Calculated properties

Within B3LYP-D4/C-PCM with 12 explicit outer waters, [Zn(C2H2N3)(H2O)5]⁺ in aqueous solution (octahedral, singlet, ligand bound by 1 ring N; ligand, in any protonation state: 1,2,3-triazole) is found to have an avg. d(Zn–N_ring) of 2.100 Å, an average zinc–water bond length of 2.169 Å, a number of hydrogen bonds donated to outer-sphere water molecules of 8 and a number of H-bonds accepted by the solute from the outer waters of 7.